Simulation summary

Compound, Symmetry, System, Method, Remark, Result
gaseous InEtCl⁻, -, anion of: chloro(ethyl)indium, ωB97M-V//ωB97X-D3(BJ), -, lowest-energy spin multiplicity 1
diamond cubic silicon, -, "substitutional Pd (Pd(Si)), charge +1, spin 1/2, about C3v symmetry, nucleus: Si with 4 Si at 2.35 to 2.37 Å, 7.83 Å from the atom with the most spin, mean of 3 alike", PBEsol on HSE06 geometries, -, ∫(ρ↑ − ρ↓) dV over the atom's Voronoi cell 0.013 electrons
wurtzite GaN, P63mc, "Li on Ga's site next to Sn on Ga's site, charge 0, C1 symmetry, local vibrational mode: the 2nd highest of 5, mainly a stretch of N-Li, in a phonon gap", r2SCAN, "its lab check passed, but had no case like this", harmonic vibrational wavenumber 422 1/cm; vibrational frequency in the harmonic approximation with lithium-6 rather than lithium-7 in the defect centre 429 1/cm; harmonic LVM frequency for ¹⁵N instead of ¹⁴N at one nitrogen located 2.19 Å from the defect lithium 416 1/cm
"amorphous MoO₃ slab with a surface OH density of 4.1 per nm², modeling the native oxide on molybdenum", -, "MoCl5 adsorbed on a full inhibitor layer of aniline (bound by aniline + OH* → C6H6N* + H2O; 2.7 per nm²), 1.46 nm² cell", optB88-vdW//r2SCAN+rVV10, not checked against measurements; one patch of a glass that a learned potential made, "adsorption energy for molecular (undissociated) adsorption, negative if favorable -1.33 eV"
La in place of Hf at the 180° domain wall on (100) in polar orthorhombic (Pca21) HfO2, -, "with the tetragonal pattern kept and the polar layers in register, charge -1, defect at (0.5, 0, 0.5) of the non-polar parent's cell, one defect per 51 Å² of wall, wall moving with oxygen staying in its cation tetrahedron", LDA on r2SCAN+rVV10 geometries, not checked against measurements; depends on the cell's width, pristine-wall migration barrier for the same area of wall 0.316 eV
bare bixbyite In2O3(111), -, "etch step CH3Cl(g) → CH3 (on 1 O) + Cl (on 2 In) (CH3Cl breaking its C-Cl bond), 1.78 nm² cell", transition-state theory on HSE06-D3(BJ)//r2SCAN+rVV10, not checked against measurements, "log₁₀[r(1 Torr, 250 °C)/s⁻¹] for reaction from the gas phase (r per free site) -7.4; log₁₀[r(1 Torr, 600 °C)/s⁻¹] for reaction from the gas phase (r per free site) -3.4; log₁₀ of the surface reaction rate constant k (s⁻¹) from the adsorbed state at 25 °C -16.6; log₁₀ of the surface reaction rate constant k (s⁻¹) from the adsorbed state at 250 °C -4.2; log₁₀ of the surface reaction rate constant k (s⁻¹) from the adsorbed state at 600 °C 2.5"
hafnium oxide, Pca2₁, interstitial Mg (Mgᵢ), r2SCAN with HSE06 band edges + a polaron self-interaction correction, the carriers may be the host's own; a lower state may be missing; a charge may not be stable, "no-phonon line energy for hole trapping by the defect in charge state +1 4.86 eV; lattice reorganization energy λ (h⁺ capture, initial q = +1) 1.29 eV; mean phonon energy ħω for hole capture at q = +1 56 meV; Huang–Rhys factor S (lower bound, hole capture, q = +1) 23.2; classical hole capture barrier from the configuration coordinate diagram (initial charge +1) 2.46 eV; luminescence band width at 300 K for capture of a hole by the defect with charge +1 0.71 eV"
zincblende gallium arsenide, F4̄3m, "As-site vacancy (V(As)), net spin 0 μB at charge +1 and 1 μB at charge 0", HSE06, one charge is never the lowest (negative U); such energies were too low in their lab check, "vertical defect-to-conduction-band transition energy, initial charge 0 0.83 eV; vertical optical emission energy, defect to valence band, charge 0 before capture 0.52 eV"
PZT 50/50, R3m, "interstitial Cr (Crᵢ), in the growth that favours it most, with chemical potentials relative to the elements of -2.4 eV for Cr", r2SCAN with HSE06 band edges, a lower state may be missing; an unsure finite-size correction; not checked against measurements, formation energy at the VBM for charge state +6 -5.66 eV
fluorinated anatase TiO₂ (101) slab with 10.3 F atoms per square nanometre, -, "reaction Ti* + 4 F* + 2 Al(CH3)3(g) → Ti vacancy + TiF2(CH3)2(g) + 2 AlF(CH3)2(g) at a top Ti atom (originally bonded to 4 O and 2 F), 1.16 nm² cell", HSE06-D3(BJ)//r2SCAN+rVV10, r2SCAN+rVV10 missed its lab check on which materials etch, overall reaction energy per removed atom 3.65 eV
Br adatom on Mo(110) already carrying 23.2 B atoms/nm², -, 1.12 nm² cell, rev-vdW-DF2, -, smallest bond length between Br of the adsorbate and B of the surface 1.97 Å
the gas-phase reaction TaEt3 → TaEt2 + Et, -, -, PBE0-D3(BJ), a ground state's spin is unsure, reaction enthalpy for bond cleavage at 298 K 271.9 kJ mol⁻¹; entropy change of the reaction at 298 K and 1 bar 181 J/(mol K)
first transition state of In-P bond breaking in the aqueous etching of InP by HBr (modeled with the InCl₂(H₂O)-PH₂ cluster), -, "3 further explicit waters, etchant at 1 mol/L, its parts already together, a path on which the metal first binds the new group; at this point: In-Br forms", B3LYP-D4/C-PCM, -, interatomic distance r(In-P) for the bond to the departing group 2.503 Å; imaginary frequency magnitude 42 1/cm; interatomic distance r(In-Br) for the developing bond 3.297 Å; angle between the forming bond and the leaving-group bond 82 deg
Gd-substituted polar orthorhombic Hf₀.₅Zr₀.₅O₂ with Gd on 12.5% of cation sites and 3.12% of the O sites vacant to compensate it, -, "(001) film at -2% biaxial strain, one quasi-random Hf14Zr14Gd4O62 cell", r2SCAN+rVV10, -, "cell volume normalized per cation site 33.51 Å^3; mean displacement of the anions along the polar axis from the cubic fluorite positions 0.244 Å; σ_in-plane, mean (+ tensile, − compressive) -9.0 GPa"
anatase TiO2 with 2 Ga for Ti and 1 O vacancy in 8 formula units, -, "lowest arrangement found, stress-free, space group C2/m", r2SCAN+rVV10, not checked against measurements; the anatase cell is probably only metastable, "smallest lattice constant 3.590 Å; median of the lattice constants a, b and c 3.835 Å; length of the longest cell axis 10.115 Å; cell volume divided by the number of formula units 34.65 Å^3; largest displacement magnitude u_max from ideal positions 1.24 Å"
"OH-terminated α-cristobalite SiO₂(101), 4.9 single SiOH/nm²", -, "reaction O-H* + Mo(NtBu)2(NMe2)2 → O-Mo(NtBu)(NHtBu)(NMe2)2* (addition across a double bond), 1.63 nm² cell", rev-vdW-DF2//r2SCAN+rVV10, not checked against measurements, "ΔE‡ (from the adsorbed state) 0.36 eV; relative energy of the transition state (zero = separated reactants) -0.69 eV; reverse barrier 0.51 eV; maximum uphill energy along the reaction pathway, from any state to any later one 0.36 eV"
monoclinic (P21/c) ZrO2, -, "clamped to the polar phase's (001) plane at -3% biaxial strain, in its own lowest orientation", r2SCAN+rVV10, -, mean Born dynamical charge of Zr 5.32 e; mean Born dynamical charge of O -2.66 e
amorphous ternary oxide containing gallium and zinc in a mole ratio of 1 to 5, -, "O atom (bonded to 1 Ga and 3 Zn at 1.83 to 2.10 Å), defect-free, quenched sample 2", r2SCAN, such values missed their lab check; a learned potential made the glass, C_Q (e²qQ/h) of ¹⁷O -2.47 MHz; η_Q 0.54
MgIn₃, Pm3̄m, -, PBEsol + Boltzmann transport, the same calculation in r2SCAN missed its lab check, "electron mean free path λ at 295 K, from the ρλ product and the phonon-limited resistivity 12.5 nm; current-weighted average mean free path of electrons at 295 K 13.1 nm"
amorphous Al₂O₃ with 7.2 OH/nm², -, "reaction O-H* + Mo(PhEt)2 → O-Mo(PhEt)(PhEt·H)* (Mo(PhEt)2 = bis(ethylbenzene)molybdenum) at a full inhibitor layer of (dimethylamino)trimethylsilane (bound by SiMe3(NMe2) + H* → SiC3H9* + C2H7N; 2.7 per nm²), less one molecule per cell,, 1.11 nm² cell", HSE06-D3(BJ)//r2SCAN+rVV10, not checked against measurements; one patch of a glass that a learned potential made; the slab has a lower form, "ΔE_TS (vs. separated reactants) 0.93 eV; transition-state destabilization by the inhibitor (positive if raised), inhibited minus uninhibited surface at their respective best sites 0.57 eV; ΔE_rxn (separated reactants → adsorbed products) 0.28 eV"
interstitially incorporated O₂ molecule in amorphous indium-gallium oxide (In:Ga molar ratio of 3:1), -, "at a site beside a void where it rests at charge 0 as a triplet O2 molecule, with O bonded to no metal, and O bonded to no metal", DD-PBE0, "a learned potential made the glass; not checked against measurements, and a related check on crystals missed; one site in one model", effective correlation energy U_eff 0.53 eV
the reactant complex of the gas-phase reaction Si(CH3)2(N(CH3)2)2 + SiH3NHSiH3 → Si(CH3)2(N(CH3)2)(N(SiH3)2) + HN(CH3)2, -, singlet; second reactant: a molecular model of an imide bridge; surface modeled: silicon nitride, r2SCAN-D4//ωB97X-D3(BJ), not checked against measurements, "H(298 K) − ΣH(free reactants, 298 K) -30.3 kJ mol⁻¹"
tantalum(V) nitride, Cmcm, "interstitial Cu (Cuᵢ), in the growth that favours it most, with chemical potentials relative to the elements of 0 eV for Cu", r2SCAN with HSE06 band edges, a lower state may be missing; not checked against measurements, formation energy at the VBM for charge state +3 -1.67 eV; formation energy at the VBM for charge state +2 -1.34 eV; formation energy at the VBM for charge state +1 -0.77 eV; formation energy ΔE_f with the Fermi level at the center of the bandgap 0.37 eV
InGaZnO₄ with an amorphous structure, -, "H atom (of a hydroxyl; nearest O at 0.982 and 1.81 Å; its O has Ga at 1.91 Å (which has 5 O), In at 2.27 Å (6 O), In at 2.57 Å (6 O)) at interstitial H (charge +1; as a hydroxyl; nearest metals Ga at 2.4 Å, In at 2.5 Å, In at 2.7 Å, In at 2.9 Å and In at 3.0 Å)", LAK on r2SCAN geometries, "such values missed their lab check, which had only other elements; a learned potential made the glass", ²H QCC (C_Q) 0.239 MHz; η_Q 0.08
non-crystalline In–Ga–Zn oxide with [In]:[Ga]:[Zn] = 2:2:1, -, "O atom (bonded to 2 In and 2 Ga; 2.52 Å from the defect) at interstitial H (charge -1; as H on metal; nearest metals Ga at 1.8 Å, In at 1.9 Å, Ga at 2.8 Å, In at 3.1 Å and In at 3.3 Å)", r2SCAN, "not checked against measurements; a learned potential made the glass; usually not the lowest form at this charge; without the cell's charged background, about 0.2 eV higher per unit of positive charge; with the core hole its sign may differ", initial-state O 1s binding energy relative to the average for oxygen in the defect-free film 0.81 eV; initial-state O 1s core-level binding energy shift relative to the same atom in the defect-free structure -0.18 eV
electron-impact ion-pair formation from gas-phase SnCl(NH₂)₃ yielding SnCl(NH₂)₂⁺ and NH₂⁻, -, -, ωB97M-V//ωB97X-D3(BJ), not checked against measurements, thermochemical threshold E_th(0 K) 9.70 eV
amorphous Si3N4 with 4.3 NH2 and 4.3 NH per nm², -, "etch step (*N)2SiF2 + HF(g) + H2O(g) → (*N)SiF3 + *NH + H2O(g) (HF breaking the Si-N back bond, with H2O as the proton's relay; once the site has reacted with 1 HF), at the Si that starts bonded to F at 1.59, F at 1.61, N at 1.73 and N at 1.75 Å, whose 1.73 Å bond breaks, 1.16 nm² cell", HSE06-D3(BJ)//r2SCAN+rVV10 with a ωB97M-V cluster correction, "r2SCAN+rVV10 missed its lab check on barriers; its edge-sharing tetrahedra may be unusually reactive; one patch of a glass that a learned potential made; one site of one small amorphous model; the surface is metastable, as it has a lower form", barrier height ΔE‡ above the adsorbed pre-reaction complex 1.38 eV; transition state energy E_TS referenced to the free reactants 0.37 eV; reverse barrier from the adsorbed products 1.07 eV
monoclinic gallium oxide, -, "O interstitial (Oᵢ), charge +1, spin 1/2, about C1 symmetry, nucleus: Ga with 6 O at 1.90 to 2.03 Å, 2.0 Å from the atom with the most spin", r2SCAN on HSE06 geometries, -, C_Q(⁶⁹Ga) -5.26 MHz; ∫(ρ↑ − ρ↓) dV over the atom's Voronoi cell 0.001 electrons
Ni2Si, Pnma, Co on Si's site, r2SCAN + defect scattering theory, not checked against measurements; the functionals differ widely, isotropic average of the dilute-limit defect resistivity per at.% 14.9 μΩ cm per at.%; a-axis residual resistivity per atomic percent in the dilute limit 13.9 μΩ cm per at.%; b-axis residual resistivity per atomic percent in the dilute limit 14.5 μΩ cm per at.%; dilute-limit defect resistivity per at.% for current along c 16.4 μΩ cm per at.%
methylated silica glass (SiCOH) with three Si atoms for every two methyl groups (simulation cell Si₂₇C₁₈O₄₅H₅₄), -, "reaction Si-CH3 + HF → Si-F + CH4 of one molecule with one Si-CH3 bond, at one 1.83 Å bond picked as typical, with the attacked Si bonded to 3 O and 1 C, and the leaving C to 3 H and 1 Si at angles of 110°, 110° and 113° to the bond, before the molecule comes", r2SCAN+rVV10, the glass is a bond-switching model, Bader effective charge of the Si being attacked 3.16 e; net Bader charge on the departing C -0.77 e
gas-phase reaction HfCl3(O2CH) → HfHCl3 + CO2, -, -, ωB97M(2)//PBE0-D3(BJ), not checked against measurements, enthalpy change of the reaction at 298 K 177.7 kJ mol⁻¹
Mn at the (10-11)[1-210] symmetric tilt grain boundary in hcp Ru, -, "substituting for Ru, 2.53 solute atoms per nm²", PBEsol + Landauer transport, the same calculation in r2SCAN missed its lab check on pure metals' clean boundaries; the functionals differ widely on the added resistance; what a magnetic solute adds depends strongly on the functional; the functionals differ on the solute's moment; may not be converged, spin-up areal resistance 0.606 fΩ m²; spin-down specific resistance 0.729 fΩ m²